Q: What does rMGGAC give for Ga1 O4 Ta1 [Cmmm]?
A: The effective mass of electrons is 0.74 m₀.

Task: estimate the r²SCAN result for Cd3 Hg2 Se1 Te4 [R3m] (remark: doubtful: the gap is so narrow that the bands may be inverted).
Answer: effective mass of electrons 0.03 m₀

Task: estimate the SCAN+rVV10 result for Al5 As1 P1 Sb3 [R3m].
Answer: effective mass of electrons 0.15 m₀

Q: What does r²SCAN give for Li3 O4 P1 [P-3m1]?
A: The effective mass of electrons is 0.66 m₀.

Q: What does HSE give for Au2 Cs2 K1 P2 Rb1 [Pm]?
A: The effective mass of electrons is 0.48 m₀.

Q: What does HSE give for HfZrRh2As2 [R3m]?
A: The effective mass of electrons is 0.95 m₀.

Q: What does GGA-PBEsol give for Al1 As2 Ga3 Ge1 Se1 [Cm]?
A: The effective mass of electrons is 0.05 m₀.

Q: What does GGA-PBEsol give for Mg1 O6 Se1 Sn1 [P312]?
A: The effective mass of electrons is 0.33 m₀.